Task: estimate the PBE result for titanium orthosilicate (Cmmm) (remark: without LO-TO splitting).
Answer: ω_max(Γ) 827 1/cm

Q: What does PBE give for NiCuAl2 (P4/mmm) ((001)-plane biaxial strain: +2%, cell clamped out of plane) (remark: without LO-TO splitting)?
A: The ω_max(Γ) is 330 1/cm.

Q: What does PET-OMat-S (machine-learned potential) give for OsMnO4 (Cmmm) (remark: doubtful: it relaxed to a cell whose proportions differ from the given one's by over 8%; without LO-TO splitting)?
A: The ω_max(Γ) is 720 1/cm.

Task: estimate the MACE-MPA-0 (machine-learned potential) result for Li2MgPb (Fm-3m) (with the lattice vectors of Li2CdPb) (remark: without LO-TO splitting).
Answer: ω_max(Γ) 279 1/cm